1. SiGe₃ (P4̄m2), under biaxial strain of +3.6% in the (001) plane, other dimensions fixed: GFN1-xTB (tight binding) (remark: without LO-TO splitting) ω_max(Γ) 268 cm-1
2. Sr2NF (R-3m): optB88-vdW (remark: without LO-TO splitting) ω_max(Γ) 436 cm-1
3. SrCaPb2S6 (I-42m): MACE-MPA-0 (machine-learned potential) (remark: without LO-TO splitting) ω_max(Γ) 499 cm-1
4. Hf₃SnO₈ (P4̄m2): DFT-PBEsol (remark: without LO-TO splitting) ω_max(Γ) 682 cm-1